Computed values

scandium(III) telluride (Sc$_{2}$Te$_{3}$) [C2/m, no. 12]
functional: DFT-LDA
density of electronic states g(E) within roughly 0.2 eV on either side of the Fermi level: 0.069 states/eV per atom

MgRh$_{2}$Ni [I$\bar{4}$m2, no. 119]
functional: r²SCAN
density of electronic states g(E) within roughly 0.2 eV on either side of the Fermi level: 1.007 states/eV per atom
avg. Fermi velocity v$_{F}$: 2.156 10⁵ m/s